Simulation summary

[LDA] Ru₆NbTa (space group P4/mmm, No. 123): density of states within about 0.2 eV of the Fermi level = 1.105 states/eV per atom
[MACE-MPA-0 (machine-learned potential)] BiSb₃Se₂Te₄ (space group Cm, No. 8), biaxially strained by +1.6% in the (001) plane, cell otherwise fixed: energy relative to the unstrained cell = 2.019 meV/atom, mean in-plane stress, positive in tension = 0.571 GPa
[Stillinger-Weber (force field)] CdHg2SeTe2 (space group P3m1): elastic constant C44 = 16.24 GPa, Poisson's ratio (Hill average) = 0.324, longitudinal speed of sound in a polycrystal = 3.071 km/s, transverse speed of sound in a polycrystal = 1.566 km/s, elastic Debye temperature = 165.1 K
[r2SCAN+rVV10] CdZrO2Br2 (space group P4mm): volume = 18.9 Å³ per atom
[PBE] TiHf₃O₈ (space group C222, No. 21), -1% (001) biaxial strain: lattice constant a = 5.531 Å, lattice constant b = 10.29 Å, lattice constant c = 5.659 Å, density = 7.333 g/cm³, mean distance to the nearest neighbour = 2.015 Å, shortest distance from Ti to its first shell of neighbours = 1.972 Å
[PBEsol] MnCdSSe (space group Cm, No. 8), -1.5% (001) biaxial strain: volume = 24.2 Å³ per atom
[r2SCAN] RuPbO₃ (space group Pm-3m, No. 221) (remark: doubtful): volume = 12.4 Å³ per atom
[MACE-MPA-0 (machine-learned potential)] Ga2Al2PSb3 (space group R3m): shear modulus (Hill average) = 26.58 GPa, Young's modulus (Hill average) = 68.59 GPa, elastic constant C11 = 94.06 GPa, elastic constant C12 = 37.30 GPa, elastic constant C13 = 30.33 GPa, elastic constant C33 = 106.3 GPa
[PBEsol] WHfO₅ (space group Pmn2₁, No. 31): volume = 14.1 Å³ per atom
[PBEsol] CoNi2Ag3 (space group Cm): net moment = 0.43 μB per atom
[PBE] Fe₂BiAlO₆ (space group R3, No. 146): mean electron mass = 1.73 electron masses
[PBE] Bi₂CoPdSr (space group P2₁/m, No. 11): energy of formation = -0.32 eV per atom